Calculated properties

compound; symmetry; system; method; walk-off of the best phase-matched direction at 2090 nm [degrees]; birefringence at 2090 nm; shortest phase-matched harmonic [nm]
Al1 Li3 S3; C2; wavelength: 2090; crystal optics for second-harmonic generation (r2SCAN+rVV10's bands, shifted to HSE06's gap); 1.3; 0.043; 556
Ba1 I4 K2; I-42d; wavelength: 2090; crystal optics for second-harmonic generation (r2SCAN+rVV10's bands, shifted to HSE06's gap); 0.4; 0.015; 930